Calculated properties

formula & case & theory & remark & onset of the O K-edge absorption (where the cross-section reaches 0.25 Mb) [eV] & centroid of the O K-edge absorption (over 528 to 548 eV) [eV] & peak energy of the O K-edge absorption (1st of 2 peaks) [eV] & peak energy of the O K-edge absorption (2nd of 2 peaks) [eV] \\
\hline
amorphous-phase InGaZnO4 & O atom (neighbours Ga at 1.86 Å (which has 5 O), Ga at 1.88 Å (4 O), In at 2.31 Å (4 O), In at 2.42 Å (6 O); 3.77 Å from the defect) at an O vacancy (charge 0; the missing O was bonded to 3 In and 1 Zn; nearest metals In at 1.7 Å, Zn at 1.7 Å, In at 2.3 Å, In at 2.6 Å and Ga at 3.6 Å), 1 eV broadening applied, energy calibrant: measured ZnO peak & LAK with a full core hole on r2SCAN geometries & such values missed their lab check; a learned potential made the glass & 532.41 & 538.73 & 534.4 & 539.7 \\